formula  space group  case  method  result
rhombohedral Bi6TaO12  R-3  -  r²SCAN+rVV10  magnetic moment per atom 0.0 μ_B/atom
monoclinic tristrontium aluminate  C2/c  temperature: 900, bands: hse06, carriers: electrons, doping: 19  strained cells' stresses (r²SCAN)  P-wave modulus M as provided to AMSET 122 GPa
tetragonal NaInTe2  I4/mcm  -  r²SCAN+rVV10  calculated energy band gap 1.0 eV
trigonal NaSbTeO6  P-31c  -  DFT (r2SCAN)  G 36 GPa; Young's modulus of elasticity 91 GPa